DFT results

With ωB97X-D3(BJ), we obtain for the reactant complex of the gas-phase abstraction Rh(MeCp)(chd) + CH3 → Rh(cyclo[CH2CHCHCHCHCH])(MeCp) + CH4 (doublet; chd: 1,3-cyclohexadiene) an entropy relative to the separated reactants at 298 K and 1 bar of -133.0 J/(mol K), a rhodium–carbon interatomic distance for the additional bond joining the reactants of 2.05 Å, a Rh-C Mayer bond order (extra bond between the reactants) of 0.99, a sum of Hirshfeld charges on the atoms of the first reactant of 0.21 e and an integrated spin density on the atoms of reactant 1 of 0.95.

Calculations on an intermediate of the gas-phase ligand exchange Ni(CH2CHCH2)Cp + Ga(CH3)3 → Ni(CH3)Cp + Ga(CH2CHCH2)(CH3)2 (singlet, with both the old and the new bonds) with ωB97X-D3(BJ) yield an entropy relative to the separated reactants at 298 K and 1 bar of -183.5 J/(mol K), a nickel–gallium interatomic distance for the additional bond joining the reactants of 2.32 Å, a Ni-Ga Mayer bond order (extra bond between the reactants) of 0.41 and a sum of Hirshfeld charges on the atoms of the first reactant of -0.02 e.